{"compound": "am-InGaZnO4", "system": "O atom (bonded to 2 In and 1 Zn; to 2 In, 1 Ga and 1 Zn without the defect; 3.02 Å from the defect) at an O vacancy holding one H (charge -1; as H on metal; the missing O was bonded to 1 In, 2 Ga and 1 Zn; nearest metals Ga at 2.0 Å, Zn at 2.0 Å, Ga at 2.2 Å, In at 2.4 Å and Zn at 3.3 Å)", "method": "r2SCAN", "remark": "not checked against measurements; a learned potential made the glass; it may ionize in a larger cell; metals trap two of the electrons, and in HSE06 such forms are almost never as stable as charge +1; without the cell's charged background, about 0.2 eV higher per unit of positive charge; with the core hole its sign may differ", "initial-state O 1s core-level shift (CLS) from the mean O binding energy in the defect-free film [eV]": -0.29, "initial-state O 1s core-level binding energy shift relative to the same atom in the defect-free structure [eV]": -0.28}
{"compound": "atomic H on the Si-terminated C54-TiSi2(111) surface", "system": "axes a < b < c, 1.5 H atoms/nm², most stable site", "method": "rev-vdW-DF2", "remark": "the clean surface is partly reconstructed", "maximum host-atom displacement Δr_max [angstrom]": 0.08, "energy cost of distorting the host lattice [eV]": 0.04}
{"compound": "alpha-GaN", "system": "pair made of a B substitutional on Ga and a vacant Ga site, charge -2, spin 1/2, about C1 symmetry, nucleus: Ga with 4 N at 1.93 to 1.99 Å, 1.99 Å from the atom with the most spin", "method": "r2SCAN on HSE06 geometries", "⁶⁹Ga quadrupole coupling constant [MHz]": 16.6, "Voronoi spin population of the atom [electrons]": -0.008}
{"compound": "one Cs atom on free-standing graphene with a trivacancy", "system": "where it lands, in a periodic sheet of 69 atoms", "method": "r2SCAN+rVV10", "electron work function at the surface on the atom's side [eV]": 3.01}
{"compound": "the Ti adatom on Si-terminated FeB-type TiSi(110)", "system": "top atoms shifted to the lowest form found in the cut's own cell", "method": "RPBE", "remark": "the same calculation in r2SCAN missed its lab check on pure metals' adatoms; its lowest form is Ti on Si's site plus Si adatom; uses lower magnetic states in which it wasn't relaxed; this form of the face wouldn't be stable in equilibrium", "energy barrier to migration parallel to [001] [eV]": 1.24, "diffusion activation energy parallel to [001], including the defect formation energy, for the stoichiometric crystal at 300 °C [eV]": 2.23, "diffusion barrier along [001] measured from the lowest-energy metastable state on the pathway [eV]": 0.95}
{"compound": "gaseous Mo(NEtMe)5", "method": "PBE0-D3(BJ)", "permanent dipole moment [D]": 1.55, "HOMO energy level [eV]": -4.29, "calculated HOMO-LUMO energy gap [eV]": 2.90, "E_ZPE [kJ/mol]": 1452.0, "standard molar entropy at 298 K [J/(mol K)]": 793, "ω of the strongest IR band (harmonic) [cm^-1]": 1017}
{"compound": "gas-phase electron-impact dissociative ionization e + In(SH)2 → In(SH)⁺ + SH + 2e", "method": "B2GP-PLYP-D3(BJ)//ωB97X-D3(BJ)", "remark": "not checked against measurements", "minimum energy thermochemically required for the reaction at 0 K [eV]": 9.84}
{"compound": "isolated neutral K–As atom pair", "system": "lowest electronic state found, relative to the separate atoms", "method": "scalar-relativistic Hartree-Fock", "remark": "not checked against measurements", "pair interaction energy at an interatomic distance of 1.8 Å [eV]": 7.462, "pair interaction energy at an interatomic distance of 2 Å [eV]": 4.646, "pair interaction energy at an interatomic distance of 2.2 Å [eV]": 2.513, "pair interaction energy at an interatomic distance of 2.4 Å [eV]": 1.177, "pair interaction energy at an interatomic distance of 2.6 Å [eV]": 0.483}
{"compound": "gaseous Ge(SiH3)", "system": "name: (silyl)germanium", "method": "binary-encounter-Bethe (BEB) theory on Hartree-Fock orbitals with an ωB97M-V threshold", "remark": "not checked against measurements", "electron-impact total ionization cross section (TICS) at 50 eV [Å²]": 9.20, "electron-impact total ionization cross section (TICS) at 70 eV [Å²]": 8.87, "electron-impact total ionization cross section (TICS) at 100 eV [Å²]": 7.98, "electron-impact total ionization cross section (TICS) at 200 eV [Å²]": 5.66, "electron-impact total ionization cross section (TICS) at 500 eV [Å²]": 3.05, "electron-impact total ionization cross section (TICS) at 1000 eV [Å²]": 1.78}
{"compound": "pristine (110) facet of Mo", "system": "ordered monolayer of the thiol C2H6S (R-SH → RS* + ½ H2, R = ethyl), 4.09 molecules per nm², 2 per cell", "method": "BEEF-vdW on rev-vdW-DF2 geometries", "remark": "not checked against measurements", "average reaction energy per adsorbate (uncoated surface and gas as reference, negative = favourable) [eV]": -2.25, "surface work function prior to functionalisation [eV]": 4.80}
{"compound": "gas-phase reaction AlH → Al + H", "method": "ωB97M(2)//PBE0-D3(BJ)", "remark": "not checked against measurements", "bond-breaking enthalpy at 298 K [kJ/mol]": 302.7}
{"compound": "F_i in an m-HfO2(010) stack with TiN(001) electrodes on both sides", "system": "2.0 Å from the electrode's outer plane at interface 1, 9.4×10¹³ per cm²", "method": "r2SCAN", "remark": "one site in one model; the defect moves or rebonds away from this site; includes another atom's leaving its site; includes a wider rearrangement of the stack; only its sign was checked against measurements", "Δφ_bn (positive if EWF rises) [eV]": 0.34}
{"compound": "amorphous Ga-Zn oxide (Ga:Zn = 1:2)", "system": "O atom (bonded to 2 Ga and 1 Zn at 1.85 to 2.05 Å), defect-free, quenched sample 2", "method": "r2SCAN", "remark": "such values missed their lab check; a learned potential made the glass", "C_Q(¹⁷O) [MHz]": 5.56, "quadrupolar asymmetry parameter η_Q": 0.36}
{"compound": "S impurity at the fcc-Cu Σ13(320)[001] STGB", "system": "one solute atom per 0.69 nm²", "method": "r2SCAN", "remark": "only its sign was checked against measurements", "Δ(2γ_int) per solute atom in the Rice-Wang model, solute in the as-cleaved position (negative = embrittling) [eV]": -1.62, "change in work of separation per unit area (solute left in its as-cleaved position) [J/m²]": -0.38}
{"compound": "O vacancy decorated with 2 H atoms near the amorphous SiO2/amorphous InGaZnO4 interface", "system": "3.3 Å into the amorphous InGaZnO4 from interface 1", "method": "r2SCAN", "remark": "one site in one model; includes a wider rearrangement of the stack; a lower structure may be missing; the passivant doesn't stay bonded at the defect; an unsure charge correction; not checked against measurements", "ΔE_pass relative to H2 molecules, E_F at mid-gap of a-InGaZnO4 (negative = exothermic) [eV]": -2.46}
{"compound": "Ge-I", "system": "substitutional Cd dopant, charge -2, no free-carrier scattering, 1e20 defects/cm³", "method": "PBEsol (partly with r2SCAN force constants) + T-matrix and Boltzmann transport", "remark": "the same calculation in r2SCAN missed its lab check on dopants that give free carriers; the host's gap nearly or wholly closes in this functional; sensitive to a small gap between the defect's levels", "κ_L (300 K, defect mass perturbation only) [W/(m K)]": 45.7, "κ_L (300 K, defect IFC perturbation only) [W/(m K)]": 32.4}